{"compound": "BaSr2Cu3O6", "space_group": "C2/m", "method": "DFT-r2SCAN", "calculated band gap [eV]": 0.00}
{"compound": "orthorhombic Sn2HfGeO8", "space_group": "Cmm2", "method": "TPSSh", "calculated band gap [eV]": 3.01}
{"compound": "trigonal MnHg5Se2Te4", "space_group": "P3m1", "method": "rMGGAC", "remark": "not the ground state; doubtful: so small a gap may close between the k-points", "calculated band gap [eV]": 0.08}
{"compound": "tetragonal YSi2TaO8", "space_group": "I-4m2", "method": "DD-RSH-CAM", "calculated band gap [eV]": 6.59}
{"compound": "ZnGaSbS", "space_group": "Cm", "method": "M08-SO", "calculated band gap [eV]": 2.03}
{"compound": "AuAg2", "space_group": "C2/m", "system": "-1.5% biaxial strain in the (001) plane", "method": "DFT-HSE06", "calculated band gap [eV]": 0.00}
{"compound": "monoclinic Mg2BN2Br", "space_group": "C2/c", "system": "under an applied pressure of 4 GPa", "method": "DFT-HSE06", "calculated band gap [eV]": 4.79}
{"compound": "Ba2MgZnAl", "space_group": "Cm", "method": "DFT-HSE06", "calculated band gap [eV]": 0.00}
{"compound": "orthorhombic AuPdLaCa", "space_group": "Amm2", "method": "OFR2", "calculated band gap [eV]": 0.00}
{"compound": "rhombohedral WTl6O12", "space_group": "R-3", "system": "at the lattice parameters of Sc6WO12", "method": "DFT-HSE06", "calculated band gap [eV]": 2.22}
{"compound": "orthorhombic Pd2MgCa2", "space_group": "Immm", "system": "(001)-plane biaxial strain: +1.6%", "method": "HSEsol", "calculated band gap [eV]": 0.00}
{"compound": "rhombohedral ZnCaAsI", "space_group": "R-3m", "method": "HSE06+D3", "calculated band gap [eV]": 1.55}
{"compound": "Ru3Si", "space_group": "P4/mmm", "method": "r2SCAN+SOC", "calculated band gap [eV]": 0.00}
{"compound": "orthorhombic PtK2Se2", "space_group": "Immm", "system": "applied [100]–[010] shear of +0.75%", "method": "DFT-HSE06", "calculated band gap [eV]": 1.99}
{"compound": "orthorhombic MgCdTe2", "space_group": "Pmm2", "method": "r2SCAN+rVV10", "calculated band gap [eV]": 1.96}
{"compound": "NbNi5", "space_group": "F-43m", "system": "at 6 GPa", "method": "r2SCAN+rVV10", "calculated band gap [eV]": 0.00}
{"compound": "SrMgCd2Zn2", "space_group": "P-3m1", "method": "HSE03", "calculated band gap [eV]": 0.00}
{"compound": "orthorhombic CdZn2Ti3", "space_group": "Cmmm", "system": "at the lattice parameters of Ti3Zn2Ga", "method": "DFT-PBEsol", "calculated band gap [eV]": 0.00}
{"compound": "Li3ClI2", "space_group": "Imm2", "method": "HSE12s", "calculated band gap [eV]": 5.19}
{"compound": "CaCuC2", "space_group": "Amm2", "method": "r2SCAN+rVV10", "calculated band gap [eV]": 0.00}
{"compound": "ZrTiS4", "space_group": "P-3m1", "system": "-2.25% biaxial strain in the (0001) plane", "method": "PBEsol0", "calculated band gap [eV]": 1.51}
{"compound": "orthorhombic AuCs2Br", "space_group": "Cmcm", "method": "DFT-HSE06", "calculated band gap [eV]": 1.21}
{"compound": "cubic BaKAs", "space_group": "F-43m", "method": "N12-SX", "calculated band gap [eV]": 1.62}
{"compound": "Cs2Pb2I5Br", "space_group": "Amm2", "method": "B3LYP", "calculated band gap [eV]": 2.60}